Simulation summary

Compound; Symmetry; System; Theory; Remark; Result
Fe3CoNi; Cmcm; -; LDA (VWN); -; net spin moment 1.88 μ_B/atom
ScTaB₄; P6/mmm, #191; on the lattice of ScVB4; HSE06 hybrid DFT; -; computed Eg 0.00 eV
Na₂CuPS₄; I4̄, #82; -; DFT-LDA; -; "C11 75.31 GPa; C12 38.11 GPa; C13 39.88 GPa; C33 34.06 GPa; C44 20.32 GPa"
Sn₃ZrSe₈; P3̄m1, #164; -; r2SCAN+rVV10; -; "crystal density 5.710 g/cm3; average nearest-neighbour interatomic distance 2.707 Å; a-axis lattice constant 3.816 Å; lattice parameter c 24.89 Å; avg. NN distance at the Sn site (6 neighbors) 2.711 Å"
ZrTiSe4; C2/m; -; r2SCAN+rVV10; without LO-TO splitting; highest-frequency Γ mode without LO–TO splitting 281 cm^-1
SrPdO₃; P6₃22, #182; -; SevenNet-l3i5 (machine-learned potential); -; "isotropic shear modulus μ (Hill approximation) 37.28 GPa; aggregate Young's modulus Y (VRH) 97.34 GPa; C11 105.1 GPa; C12 52.89 GPa; C13 57.23 GPa; C33 263.0 GPa"
BaAlGaSe₄; Ama2, #40; -1.5% uniaxial strain along [001]; DFT-LDA; -; computed Eg 2.31 eV
LuScCu₂O₂Te₂; P4mm, #99; -; HSE06 hybrid DFT; -; "crystal density 7.513 g/cm3; average nearest-neighbour interatomic distance 2.403 Å; a-axis lattice constant 3.864 Å; lattice parameter c 9.387 Å; avg. NN distance at the Te site (4 neighbors) 2.663 Å"